formula & space group & case & functional & remark & result \\
\hline
Ba2NiOsO6 & Fm-3m & S substituting for O, 1 in 24 & TM & - & DOS near E_F (about ±0.4 eV) 0.373 states/eV per atom; spin polarization near the Fermi level 66.78 %; total spin moment per cell 15.99 Bohr magnetons; maximum local spin moment 1.690 Bohr magnetons \\
CdPb₂S₂Se & I4/mmm & Pb-site Bi, substitution level 1/10 & BEEF-vdW & - & DOS near E_F (about ±0.4 eV) 0.158 states/eV per atom \\
PdRh₄La₆ & I-42m & Pd-site Zn, substitution level 1/4 & r2SCAN & - & DOS near E_F (about ±0.4 eV) 0.646 states/eV per atom \\
Mo₃NbTi₂ & C2 & - & HSE06 & - & DOS near E_F (about ±0.4 eV) 0.651 states/eV per atom \\
AgTeF6 & P-31c & O substituting for F, 1 in 24 & PBEsol & - & DOS near E_F (about ±0.4 eV) 0.162 states/eV per atom \\
YMg₃Ca₂ & P4/mmm & Mg-site Zn (14-fold site), substitution level 1/12 & HSE12 & - & DOS near E_F (about ±0.4 eV) 0.648 states/eV per atom \\
Mo₂TiGe₆ & C222 & Ge-site Si (next to 5 Ge, 2 Mo and 3 Ti), substitution level 1/24 & PBEsol & - & DOS near E_F (about ±0.4 eV) 0.400 states/eV per atom \\
In₆Se₃S₂ & C2/m & neutral S vacancy, calculated in a cell of 33 atoms & r2SCAN & - & DOS near E_F (about ±0.4 eV) 0.195 states/eV per atom \\
PdCoV₂ & P4/mmm & Pd-site Ag, substitution level 1/8 & HSE06 & - & DOS near E_F (about ±0.4 eV) 0.667 states/eV per atom \\
ReMo₃S₄Se₄ & Imm2 & Mo-site W (next to 4 S and 2 Se), substitution level 1/6 & GFN1-xTB (tight binding) & doubtful: it relaxed to a cell whose proportions differ from the given one's by over 8% & DOS near E_F (about ±0.4 eV) 0.249 states/eV per atom \\
IrNb & P4/mmm & Ir-site Pd, substitution level 1/16 & HSE06 & - & DOS near E_F (about ±0.4 eV) 0.622 states/eV per atom \\
Ir₃Ru & I4/mmm & - & TM & - & DOS near E_F (about ±0.4 eV) 0.897 states/eV per atom \\
Mo₃TaS₇Se & P3m1 & S-site As (site 3 of 7), substitution level 1/28 & r2SCAN & - & DOS near E_F (about ±0.4 eV) 0.182 states/eV per atom \\
Mo₆VTa₉ & P4mm & mid pair & HSE06 & - & DOS near E_F (about ±0.4 eV) 0.747 states/eV per atom \\
RuPt6Pd & P4/mmm & - & rev-vdW-DF2 & - & DOS near E_F (about ±0.4 eV) 1.432 states/eV per atom \\
In₂Cu₃PdZr₂ & P-4m2 & neutral Pd vacancy, calculated in a cell of 32 atoms & HSE06 & - & DOS near E_F (about ±0.4 eV) 0.233 states/eV per atom \\
Zn₂EuGe₂ & I4/mmm & - & PBEsol & - & DOS near E_F (about ±0.4 eV) 0.851 states/eV per atom; spin polarization near the Fermi level 60.67 %; maximum local spin moment 6.801 Bohr magnetons \\
La3CBi & Pm-3m & - & WC & - & DOS near E_F (about ±0.4 eV) 0.770 states/eV per atom \\
Nb₂ScBa₃O₉ & P-3m1 & - & SCAN+rVV10 & - & DOS near E_F (about ±0.4 eV) 0.210 states/eV per atom \\
ScNi4Zn & F-43m & neutral Zn-on-Ni antisite, 24-atom cell & HSE12 & - & DOS near E_F (about ±0.4 eV) 0.342 states/eV per atom \\
Ag₃RhCa₄ & R-3m & neutral Ca interstitial, calculated in a cell of 32 atoms & r2SCAN & - & DOS near E_F (about ±0.4 eV) 0.501 states/eV per atom \\
Fe₂YGeP & I4mm & P-site S, substitution level 1/5 & PBEsol & - & DOS near E_F (about ±0.4 eV) 0.642 states/eV per atom \\
In₆As₅Sb & P-1 & - & AM05 & - & DOS near E_F (about ±0.4 eV) 0.486 states/eV per atom \\
In₅GeS₄ & I4/m & - & PBEsol & - & DOS near E_F (about ±0.4 eV) 0.257 states/eV per atom \\
Au2Ni3Sn2 & R-3m & neutral Au interstitial, 28-atom cell & MS-B86bl & - & DOS near E_F (about ±0.4 eV) 0.462 states/eV per atom \\
VZrHf₅N₇ & R3m & - & r2SCAN & not the ground state; doubtful & DOS near E_F (about ±0.4 eV) 0.400 states/eV per atom \\
Sn₂TaZrS₈ & P2/m & neutral Sn interstitial, calculated in a cell of 24 atoms & HSEsol & - & DOS near E_F (about ±0.4 eV) 0.192 states/eV per atom \\
Mo₃BaSe₃ & P6₃/m & - & PBEsol & - & DOS near E_F (about ±0.4 eV) 0.462 states/eV per atom \\
AlGa₂ & P4/mmm & - & r2SCAN+rVV10 & - & DOS near E_F (about ±0.4 eV) 0.354 states/eV per atom \\
AgCa₂TeO₆ & P1 & O-site S (site 4 of 6), substitution level 1/18 & r2SCAN & - & DOS near E_F (about ±0.4 eV) 0.250 states/eV per atom \\
Au₄Mg₄Sr₃ & Immm & - & PBEsol & - & DOS near E_F (about ±0.4 eV) 0.484 states/eV per atom \\
Zn₂CoMn & P4mm & - & PBEsol & doubtful: it relaxed to a cell whose proportions differ from the given one's by over 8% & DOS near E_F (about ±0.4 eV) 0.575 states/eV per atom; maximum local spin moment 1.950 Bohr magnetons \\